Calculated properties

## Ga<sub>2</sub>PSb [#122]
PET-OMat-S (machine-learned potential) results
cell volume per atom: 25.0 Å3/atom

## VCo3 [Pm-3m], Rh substituting for Co, 1 in 24
r²SCAN results
substitution energy: -0.32 eV

## Ba<sub>2</sub>MoO<sub>4</sub> [#139]
vdW-DF2 results
density of electronic states g(E) within roughly 0.4 eV on either side of the Fermi level: 0.410 states/eV per atom

## Au<sub>4</sub>BaSr, slab model of the (100) surface, about 7 Å thick ({11-20} on the underlying hexagonal axes), with Ni for the outermost Au
GGA-PBEsol results
avg. NN distance r<sub>NN</sub>: 2.677 angstrom
height difference Δz between the highest and lowest atoms: 4.587 angstrom
nearest-neighbour separation between a substitutional atom and the host film: 2.631 angstrom

## AsCuPdSbSr [#129], (100) facet, 9.0 Å film
vdW-DF3-opt1 results
remark: doubtful: it includes the strain energy of another functional's geometry
γ<sub>surf</sub>: 0.84 J m-2

## cubic spinel CuO<sub>4</sub>Rh<sub>2</sub>, N-for-O substitution (N<sub>O</sub>), 1 in 16
r²SCAN results
remark: doubtful: the cells may differ in a second way, such as a distortion that only some of them made, so their differences needn't come from the stated change
change in cell volume per atom: -0.753 %

## O<sub>4</sub>SiZr [#141], Rh-for-Si substitution (Rh<sub>Si</sub>), 1 in 6
LDA results
remark: doubtful: it includes the strain energy of another functional's geometry
substitution energy: 9.56 eV

## Al<sub>2</sub>LaPt<sub>3</sub> [#63], (110) facet, 12.7 Å film
rev-vdW-DF2 results
remark: doubtful: it includes the strain energy of another functional's geometry
γ<sub>surf</sub>: 1.73 J m-2